DFT results

| Compound | Symmetry | Theory | ΔE$_f$ [eV/atom] | experiment |
|---|---|---|---|---|
| CsCu$_4$As$_2$ | R$\bar{3}$m | r²SCAN | -0.21 | - |
| CaHg$_3$ | P6$_3$/mmc | r²SCAN | -0.43 | formation enthalpy = -180 kJ/mol (298 K, Knudsen effusion mass spectrometry) |
| FeGaTe$_2$ | C2/m | r²SCAN+rVV10 | -0.23 | - |
| copper(II) sulfide | P$\bar{6}$m2 | r²SCAN | -0.28 | CuS (covellite, P63/mmc): formation enthalpy = -53.1 kJ/mol (298.15 K) |